Simulation summary

crystal & symmetry & case & method & remark & theoretical band gap [eV] \\
\hline
HfTaSe₄ & P3̄m1 & biaxially strained by +1% in the (0001) plane & DFT (LDA) & - & 0.00 \\
C₅H₁₄ClN₃ & P2₁/c & under an applied pressure of 4 GPa & HSE06+D3 & - & 5.81 \\
Sr₂CaMgCl₈ & Cmmm & - & hybrid DFT (HSE06) & - & 6.19 \\
InGaAlN₃ & Pmm2 & Pmm2 atomic arrangement with 60% mixed pairs & hybrid DFT (HSE06) & - & 2.32 \\
MgMn₂Cl₆ & C2/m & - & MS-B86bl & not the ground state & 2.71 \\
Ir₃Ni₃Cu & Cm & - & GAM & - & 0.00 \\
Ti₂TaS₂Se₄ & P3m1 & with the lattice vectors of Ti₂VS₂Se₄ & HSE06+D3(BJ) & - & 0.00 \\
In₃Al₂N₂P₃ & R3m & - & GAM & - & 0.00 \\